Calculated properties

crystal; symmetry; theory; result; expt.
Ca2MnTiO6; P21/c; r2SCAN+U; "largest sphere-integrated spin magnetisation 2.56 μ_B; mean spin-splitting energy over the uppermost 1 eV of the occupied bands 0.023 eV; splitting between spin-up and spin-down bands averaged over the bottom 1 eV of empty states 0.010 eV; energy change from the most favourable altermagnetic order to the most favourable competing order 0.4 meV per magnetic atom"; -
Mn2N; P4_2/mnm; r2SCAN meta-GGA; "largest sphere-integrated spin magnetisation 3.23 μ_B; energy change from the most favourable altermagnetic order to the most favourable competing order -35 meV per magnetic atom"; Mn2N (ξ-Fe2N type, Pbcn): ordered moment = 1.4 μB (for Mn, 230 K, neutron diffraction)
RuLu3O7; Amm2; r2SCAN meta-GGA; "largest sphere-integrated spin magnetisation 1.51 μ_B; energy change from the most favourable altermagnetic order to the most favourable competing order -0.2 meV per magnetic atom"; -
FeC4PH12Br4; F-43m; r2SCAN+rVV10; largest sphere-integrated spin magnetisation 3.77 μ_B; -